At the r2SCAN level, KPb2F5 [Cmcm] shows a 2p orbital population per F atom (occupied states) of 5.7 and a VBM-referenced center of mass of the occupied F 2p partial DOS of -2.93 eV.

At the r2SCAN+rVV10 level, Ag2ScInSe4 [I-4] shows an electron effective mass of 0.33 mₑ.

According to r2SCAN+U, CaMnF5 [P2_1/c] has an E_form of -3.41 eV per atom.

According to r2SCAN+rVV10, AuSb2H4F16 [P-1] has a net spin moment of 0.04 Bohr magnetons per atom.

At the r2SCAN+rVV10 level, BaHgPaBr6 [P-31c] shows a net spin moment of 0.11 Bohr magnetons per atom.

According to r2SCAN, Mg3ZnBi [P2_1/m] has a volume-normalised absorption cross-section of a small spherical particle in water over 400–700 nm of 11 μm²/μm³ and a volume-normalised absorption cross-section of a small spherical particle in water over 700–1350 nm of 4.2 μm²/μm³.

According to r2SCAN+rVV10, 1T-vanadium disulfide has a fractional change in magnetic moment per fractional change in volume of 0.63 and a hydrostatic bulk modulus of 35.3 GPa.

According to r2SCAN, Ti8S3 [C2/m] has a net spin moment of 0.01 Bohr magnetons per atom.

According to r2SCAN+rVV10, C13H16N2O6 [P-1] has a volume per atom of 8.8 A^3/atom.

According to r2SCAN, Sc12Ni6Bi [Im-3] has an interband part of Im ε(ω) at a photon energy of 3 eV of 13 and an interband part of Im ε(ω) at a photon energy of 5 eV of 7.8.

According to r2SCAN, Ca2Au7Ga [P-4m2] has a maximum ρλ over the transport axes of 20.4 ×10⁻¹⁶ Ω m².

According to r2SCAN+U+rVV10, NiGa2Cl8 [C2/c] has an n-type DOS effective mass of 18 mₑ, an effective density of states in the conduction band at 300 K of 1.9e+21 per cm³, an energy of the next same-spin conduction band above the lowest conduction band of 0.00 eV, a hole mass of 9.6 mₑ, a valence-band density-of-states effective mass of 7.8 mₑ and a valence band effective density of states Nv at 300 K of 5.4e+20 per cm³.